Calculated properties

With r2SCAN, we obtain for Al on Si's site next to B on Si's site in 3C-SiC [F-43m] (3C polytype, charge -1, Cs symmetry) a mean B–C distance (defect B to 3 C neighbours) of 1.716 Å and a net spin magnetic moment of 1 μB.